Calculated properties

With HSE06 on r2SCAN geometries, we obtain for an O atom (bonded to 2 In and 2 Zn; 3.52 Å from the defect) at interstitial H (charge +1; as a hydroxyl; nearest metals In at 2.8 Å, In at 2.8 Å, Ga at 2.8 Å, In at 2.9 Å and Ga at 2.9 Å) in reduced-density amorphous InGaZnO4 (ρ = 4.75 g cm⁻³) (remark: such values missed their lab check; a learned potential made the glass) a C_Q (e²qQ/h) of ¹⁷O of -2.94 MHz.